an ordinary silicon-silicon bond near the boundary between nitridated SiO2 and the Si(001) surface (1.2 Å into the Si from interface 1, total charge 0, reaction: Si-Si + HF → Si-F + H-Si) was studied in RPBE (remark: one path at one site in one model; not checked against measurements), where its forward activation energy equals 1.49 eV, its back-reaction barrier, Eb,rev equals 1.53 eV and its ΔE_rxn equals -0.04 eV.